DFT results

1. alpha-GaN, complex formed by lithium substituting for gallium and aluminum substituting for gallium, 0 charge state, S = 1, near-C1 symmetry: PBEsol on HSE06 geometries net spin on all the Al atoms 0.00 electrons, net spin on all the Ga atoms 0.01 electrons, net spin on all the Li atoms 0.04 electrons, net spin on all the N atoms 1.96 electrons
2. gallium and vanadium co-doped tetragonal-phase HfO₂ (P42/nmc), at 9.38% and 9.38% of cation sites, respectively, stress-free, Hf₂₆Ga₃V₃O₆₄ SQS supercell, one configuration: DFT (LDA) (remark: the same calculation in r2SCAN+rVV10 missed its lab check; the tetragonal cell is distorted, and is tetragonal only on average) energy relative to the polar Pca21 phase -24.3 meV per formula unit
3. hexagonal TaN (space group P6̄2m), interstitial bromine (Brᵢ) diffusion, Br on the N site with that atom kicked out in the ground state, at the highest saddle point for 3D diffusion, where Br has 5 Ta and 4 N neighbors and host N is off-lattice: DFT (r2SCAN) (remark: rough, from a coarse k-mesh) relaxation volume 26.8 Å³
4. heavily carbon-doped AlAs (F-43m, 1.4×10²¹ dopant atoms/cm³ on 6.25% of the aluminum sites), periodic dopants in charge state q = 0, undoped lattice parameters from r2SCAN, w/o SOC: DFT (r2SCAN) (remark: not checked against measurements) calculated change in the band gap on doping (between the host-like band edges) -0.073 eV
5. (101) surface of α-cristobalite SiO₂ with 4.9 Q³ silanols/nm², band of the Si-O stretch of OH bonded to Si (one mode per cell) at the reacting site after the step Hf-O-H* + Hf(NMe2)4 → Hf-O-Hf(NMe2)3* + HNMe2 (earlier: HfCl4 binds at O-H and loses Cl as HCl, then H2O replaces the grafted group's Cl with OH, releasing HCl (three times)), cell area 1.6 nm²: rev-vdW-DF2 (remark: such values missed their lab check in r2SCAN+rVV10; the product may have lower forms) harmonic wavenumber 968 cm-1
6. NH₂NH* on PhEt-covered Mo(321) (1.2 PhEt nm⁻²), 1.67 nm² cell, PhEt: ethylbenzene: RPBE//rev-vdW-DF2 (remark: the same calculation in rev-vdW-DF2 missed its lab check on clean surfaces) formation energy (against NH3(g) and H2(g)) 0.73 eV
7. the reaction Al(N(CH3)2)(CH3)* → Al(N(CH3)2)* + CH3* on Al-terminated D023-ZrAl3(110): rev-vdW-DF2 (remark: this method missed its lab check) activation barrier from the adsorbed reactant 0.79 eV
8. initially clean W(110) surface with O at a coverage of 4.7 × 10¹⁴ cm⁻², recoil ejection of W from the surface, W given momentum along the outward surface normal, 10 W-W and 2 W-O bonds to the rest of the surface, Δz = 1.15 Å below the highest atom, 0.85 nm² cell, 0 K: r2SCAN molecular dynamics (remark: not checked against measurements; the free atom's calculated spin isn't the real one's) outward kinetic energy left to the W once it has escaped (estimated after a recoil of 12.58 eV) 0.23 eV, outward kinetic energy left to the W once it has escaped (estimated after a recoil of 13.27 eV) 0.96 eV, outward kinetic energy left to the W once it has escaped (estimated after a recoil of 15.66 eV) 3.27 eV